First-principles data

Si(110):H (1 H per top Si), etch step (*Si)(*SiH)2SiH + H2(g) → (*SiH)2SiH2 + *SiH (H2 breaking the Si-Si back bond), simulation cell of 1.25 nm² | HSE06-D3(BJ)//r²SCAN+rVV10 (remark: its k-points omit Γ, so the gap may be too wide) | calculated Eg of the thin slab before reaction, surface states included 2.51 eV | energy of the highest occupied state of the initial slab, referenced to vacuum -5.54 eV | slab LUMO energy vs. vacuum before the reaction step -3.03 eV | calculated HOMO–LUMO gap of the thin slab at the transition state, including surface states 2.18 eV | calculated gap between the highest occupied and lowest unoccupied levels of the thin slab with adsorbed products, including surface states 2.55 eV
α-cristobalite SiO2(101) with 4.9 Si-CH3 per nm², etch step (*O)3Si(CH3) + H2O(g) → (*O)2Si(CH3)(OH) + *OH (H2O breaking the Si-O back bond), 1.63 nm² cell | HSE06-D3(BJ)//r²SCAN+rVV10 | calculated Eg of the thin slab before reaction, surface states included 7.36 eV | energy of the highest occupied state of the initial slab, referenced to vacuum -8.14 eV | slab LUMO energy vs. vacuum before the reaction step -0.78 eV | calculated HOMO–LUMO gap of the thin slab at the transition state, including surface states 6.58 eV | calculated gap between the highest occupied and lowest unoccupied levels of the thin slab with adsorbed products, including surface states 6.97 eV
clean Si(001)-2×1, strained by −3.0% in its plane, neutral C atom on Si's site, in-plane supercell area of 2.22 nm² | HSE06-D3(BJ)//r²SCAN+rVV10 (remark: its k-points omit Γ, so the gap may be too wide) | calculated gap of the thin slab with its surface states (with C in the third atomic layer (between the dimer rows)) 1.06 eV | highest occupied level of the slab (with C in the third atomic layer (between the dimer rows), relative to vacuum) -5.49 eV | lowest unoccupied level of the slab (with C in the third atomic layer (between the dimer rows), relative to vacuum) -4.43 eV | calculated gap of the thin slab with its surface states (with C in the fourth atomic layer (between the dimer rows)) 1.06 eV | highest occupied level of the slab (with C in the fourth atomic layer (between the dimer rows), relative to vacuum) -5.47 eV | lowest unoccupied level of the slab (with C in the fourth atomic layer (between the dimer rows), relative to vacuum) -4.41 eV
β-phase Si3N4 (0001) surface functionalized with fluorine at 6.0 atoms/nm² and NH at 6.0 groups/nm², etch step (*N)2(*NH)SiF + H2O(g) → (*N)2SiF(OH)···*NH2 (H2O adding across the Si-N back bond (to *NH)), simulation cell of 1.50 nm² | HSE06-D3(BJ)//r²SCAN+rVV10 (remark: one edge is a state of the slab's back) | calculated Eg of the thin slab before reaction, surface states included 5.01 eV | energy of the highest occupied state of the initial slab, referenced to vacuum -6.91 eV | slab LUMO energy vs. vacuum before the reaction step -1.90 eV | calculated HOMO–LUMO gap of the thin slab at the transition state, including surface states 5.02 eV | calculated gap between the highest occupied and lowest unoccupied levels of the thin slab with adsorbed products, including surface states 5.01 eV
NH2/H-terminated AlN(10-10) (one NH2 per surface Al, one H per surface N), etch step *Al + *NH2 + HF(g) + HF(g) → *Al-F + HF(g) + NH3(g) (HF turning NH2 into NH3, with a second HF as the proton's relay), simulation cell of 0.93 nm² | HSE06-D3(BJ)//r²SCAN+rVV10 (remark: the saddle covers only a later part of the step) | calculated HOMO–LUMO gap of the thin slab at the transition state, including surface states 4.76 eV
OH-terminated amorphous InGaZnO4 (6.9 OH nm⁻²), reaction O-H* + BCl3 → O-BCl2* + HCl (first ligand exchange), in-plane supercell area of 1.16 nm² | HSE06-D3(BJ)//r²SCAN+rVV10 (remark: one patch of a glass that a learned potential made) | calculated thin-slab Eg including surface states prior to reaction 3.01 eV | energy of the slab's highest occupied state with respect to vacuum prior to reaction -6.69 eV | energy of the slab's lowest unoccupied state relative to the vacuum level before reaction -3.68 eV
monolayer MoS2, with one top S in 16 missing, etch step NF3(g) → F (on 2 Mo) + NF2 (near the surface, with no covalent bond to it) (NF3 breaking its N-F bond), 1.40 nm² cell | HSE06-D3(BJ)//r²SCAN+rVV10 (remark: its k-points omit Γ, so the gap may be too wide) | calculated Eg of the thin slab before reaction, surface states included 1.68 eV | energy of the highest occupied state of the initial slab, referenced to vacuum -6.28 eV | slab LUMO energy vs. vacuum before the reaction step -4.60 eV | calculated HOMO–LUMO gap of the thin slab at the transition state, including surface states 1.56 eV
hydrogen-covered (0001) surface of 4H-SiC, neutral O atom on C's site, in-plane supercell area of 0.98 nm² | HSE06-D3(BJ)//r²SCAN+rVV10 (remark: includes a rearrangement of the surface; its k-points omit Γ, so the gap may be too wide) | calculated gap of the thin slab with its surface states (with O in the sixth atomic layer) 1.26 eV | highest occupied level of the slab (with O in the sixth atomic layer, relative to vacuum) -4.18 eV | lowest unoccupied level of the slab (with O in the sixth atomic layer, relative to vacuum) -2.92 eV
unpassivated MgO(100) surface, etch step HF(g) → F (on 1 Mg) + H (on 1 O) (HF splitting its H-F bond, starting over Mg and O), simulation cell of 1.41 nm² | r²SCAN+rVV10 | calculated Eg of the thin slab before reaction, surface states included 4.07 eV | calculated gap between the highest occupied and lowest unoccupied levels of the thin slab with adsorbed products, including surface states 4.14 eV
Ge(100)-(2×1), with one Br on each dimer atom, etch step (*Ge)2GeBr2 + HBr(g) → (*Ge)GeBr3 + *GeH (HBr breaking the Ge-Ge back bond; once the site has reacted with 1 Br2), 1.28 nm² cell | HSE06-D3(BJ)//r²SCAN+rVV10 (remark: includes the strain of a crowded layer; its k-points omit Γ, so the gap may be too wide; one ligand starts as a bridge to another atom; other bonds change too) | calculated HOMO–LUMO gap of the thin slab at the transition state, including surface states 1.30 eV
hydrogen-covered (000-1) surface of 4H-SiC, neutral N atom on Si's site, in-plane supercell area of 0.98 nm² | HSE06-D3(BJ)//r²SCAN+rVV10 (remark: includes a rearrangement of the surface; its k-points omit Γ, so the gap may be too wide) | calculated gap of the thin slab with its surface states (with N in the sixth atomic layer) 1.88 eV | highest occupied level of the slab (with N in the sixth atomic layer, relative to vacuum) -3.54 eV | lowest unoccupied level of the slab (with N in the sixth atomic layer, relative to vacuum) -1.66 eV
clean AlN(11-20), neutral Y atom on Al's site, 1.07 nm² cell | HSE06-D3(BJ)//r²SCAN+rVV10 (remark: its k-points omit Γ, so the gap may be too wide) | calculated gap of the thin slab with its surface states (with Y in the third atomic layer) 4.69 eV | highest occupied level of the slab (with Y in the third atomic layer, relative to vacuum) -6.46 eV | lowest unoccupied level of the slab (with Y in the third atomic layer, relative to vacuum) -1.78 eV | calculated gap of the thin slab with its surface states (with Y in the fourth atomic layer) 4.62 eV | highest occupied level of the slab (with Y in the fourth atomic layer, relative to vacuum) -6.46 eV | lowest unoccupied level of the slab (with Y in the fourth atomic layer, relative to vacuum) -1.84 eV